First-principles data

- a-HfO2 with a surface OH coverage of 6.7 per nm², diethylzinc adsorbed on a full inhibitor layer of aniline (bound by aniline + OH* → C6H6N* + H2O; 4.2 per nm²), less one molecule per cell,, supercell area 1.19 nm², p_gas = 10 Pa: transition-state theory on r2SCAN+rVV10 (remark: not checked against measurements; one patch of a glass that a learned potential made; with estimated vibrations) log10 of the equilibrium fractional coverage by the intact molecule, ignoring reactions (250 °C) -6.1
- bare TiN(100), reaction [C4H3S]* + Mo(CO)6 → [C4H3S]Mo(CO)5* + CO at a full inhibitor layer of thiophene (bound by thiophene → C4H3S* + ½ H2; 3.9 per nm²), 1.78 nm² cell: r2SCAN+rVV10 reacting Mo-S distance at the transition state 3.07 Å, reacting Mo-C distance at the transition state 3.16 Å